[DFT-PBEsol] AsCo3P2Sc6 [C2, No. 5]: formation enthalpy = -0.94 eV per atom
[DFT (LDA)] As4Ga2In3P(010) surface [Cm, No. 8], 4.2 Å film: ionisation energy = 5.39 eV
[rev-vdW-DF2] BiSbSe2Te [R3m, No. 160]: volume per atom = 29.8 A^3/atom
[BEEF-vdW] Mg2Ni3P [P63/mmc], (10-10) surface, 8.5 Å film: calculated band-gap energy = 0.00 eV
[HSEsol] Zr2TiSiO8 [Cmm2], Hf substituting for Zr (site 1 of 2), 1 in 8: calculated maximum gap around the Fermi energy = 3.858 eV, calculated gap between the highest occupied and lowest unoccupied levels = 3.858 eV
[PET-OMat-S (machine-learned potential)] Ag3Ga3In(0001) surface [P63/mmc, No. 194], 7.1 Å film: surface energy σ = 0.42 J m-2
[r²SCAN+rVV10] MoS3TeV [P3m1, No. 156], Sb at the Mo position (Sb(Mo)) (3-fold site), 1 in 6: DOS within ~0.4 eV of E_F = 0.359 states/eV per atom, spin polarization around the Fermi energy = -2.62 %, total spin moment m_s of the cell = 5.739 μB, largest atomic spin magnetic moment = 1.197 μB
[DFT (LDA)] Ge3Ni2Zr [I4/mmm, No. 139]: DOS within ~0.4 eV of E_F = 0.415 states/eV per atom
[r²SCAN+rVV10] InGa6As4Sb3 [P1], neutral Sb vacancy (site 1 of 3), 28-atom cell, from the pure elements: E_form = 2.78 eV
[hybrid DFT (HSE06)] FrGaSSe [P-1]: formation enthalpy = -1.11 eV per atom
[vdW-DF2] C4Ge3Si3 [C2, No. 5], Sb at the Si position (Sb(Si)) (site 3 of 3), 1 in 15: DOS within ~0.4 eV of E_F = 0.103 states/eV per atom
[MS0] Mg4AgIn5 [P4/mmm], neutral In vacancy (site 3 of 3), 40-atom cell, from the pure elements (remark: doubtful: it includes the strain energy of another functional's geometry): E_form = 1.18 eV
[TM] AgAuK2S2 [C2/m, No. 12]: calculated minimum direct energy gap = 2.391 eV
[PET-OMAD-S (machine-learned potential)] Au2Nb5 [I4/mmm, No. 139], neutral Au-on-Nb antisite (Au(Nb)) (next to 14 Nb), 35-atom cell, Au-rich: E_form = 0.08 eV
[MACE-MPA-0 (machine-learned potential)] Ac2MgO4 [I4/mmm, No. 139], neutral O vacancy (V(O)) (next to 2 Mg), 35-atom cell, from the pure elements: E_form = 6.30 eV
[DFT (r2SCAN)] CoH2O5S [C2/c, No. 15], N at the O position (N(O)) (next to 1 H and 1 S), 10% N: total spin moment m_s of the cell = 7 μB, largest atomic spin magnetic moment = 2.942 μB
[DFT (r2SCAN)] CaCu11Si [P-1], neutral Si-on-Cu antisite (next to 8 Cu and 2 Si), 26-atom cell: DOS within ~0.4 eV of E_F = 0.313 states/eV per atom
[r²SCAN+SOC] IrPt2CuAl8 [C222], neutral Pt vacancy (next to 8 Al and 2 Ir), 36-atom cell: DOS within ~0.4 eV of E_F = 0.376 states/eV per atom
[DFT (LDA)] HfMgSc, (100)-oriented film, about 8 Å thick, with Zn for the outermost Mg: DOS within ~0.2 eV of E_F = 1.272 states/eV per atom
[DFT (r2SCAN)] Zn3Zr2(100) surface [Fdd2, No. 43], 9.3 Å film: E_vac − E_F = 3.76 eV
[DFT-PBEsol] InPu(110) surface [P4/mmm, No. 123], 11.0 Å film: surface energy σ = 1.09 J m-2
[DFT (r2SCAN)] AsCl6K2Tl [R3, No. 146], neutral Tl-on-K antisite (Tl(K)) (site 1 of 2), 30-atom cell: average outward movement of the atoms coordinating the defect site = 0.050 Å, largest displacement of a host atom = 0.152 Å
[MS1] MoSSe [R3m], sheet, 2 layers: hole effective mass (harmonic mean over directions) = 1.102 m_e
[DFT-PBEsol] La4Sn3 [I-43d], neutral Sn vacancy, 28-atom cell: DOS within ~0.4 eV of E_F = 0.875 states/eV per atom
[DFT (LDA)] Ga6N5Sb [Pm, No. 6], neutral Ga vacancy (V(Ga)) (site 3 of 6), 24-atom cell, from the pure elements (remark: doubtful: it includes the strain energy of another functional's geometry): E_form = 0.05 eV
[PBEsol+DMFT] PdNiF6 [R-3]: highest long-lived on-site d-electron moment in the paramagnetic (PM) phase = 1.886 μB, largest instantaneous d-shell moment m_inst = 1.919 μB
[HISS] SiTe3Y [P-31m, No. 162]: calculated band-gap energy = 1.78 eV
[DFT (r2SCAN)] Ti2GaC [R-3m]: DOS within ~0.4 eV of E_F = 0.361 states/eV per atom
[BEEF-vdW] CaGa4(100) surface [I4/mmm, No. 139], 10.8 Å film (remark: doubtful: it includes the strain energy of another functional's geometry): surface energy σ = 0.53 J m-2
[SCAN+rVV10] D022 Al3Nb: DOS within ~0.4 eV of E_F = 0.155 states/eV per atom
[hybrid DFT (HSE06)] BPt2 [P63/mmc, No. 194], Co at the Pt position (Co(Pt)), 1 in 16 (remark: doubtful): total spin moment m_s of the cell = 2.946 μB
[DFT-PBEsol] AlIrLa(010) surface [Pnma, No. 62], 4.2 Å film: surface energy σ = 1.08 J m-2